Si0.5Ge0.5(100)-(2×1), with one Cl on each dimer atom, Ga atom (in C4H10Ga; bonded to 2 C, and to 2 Cl of the surface) of reacted GaEt3 (split into C4H10ClGa (with Cl from the slab, on Cl) and C2H5 (on Ge)), coverage 0.82 per nm² | r2SCAN+rVV10 (remark: one random arrangement of the alloy; other products may be lower) | internuclear distance of the gallium-carbon bond 1.96 Å | shortest Ga(adsorbate)–Cl(surface) bond length 2.28 Å | d_max(Ga–Cl) to the surface 2.53 Å | height above the topmost non-hydrogen atom of the adsorbate-free surface 1.3 Å